Calculated properties

1. CePtSi<sub>2</sub> (space group #63): DFT-r2SCAN heat of formation -1.07 eV atom⁻¹